Calculated properties

[PBEsol+DMFT] Y3PdIn2Al3 (space group P-62m): maximum PM-phase persistent d-shell moment = 0.020 μ_B, largest instantaneous d-shell magnetic moment = 0.762 μ_B, quasiparticle mass renormalization = 1.002
[PBEsol+DMFT] BaNiO3 (space group P63mc): maximum PM-phase persistent d-shell moment = 0.000 μ_B, largest instantaneous d-shell magnetic moment = 1.181 μ_B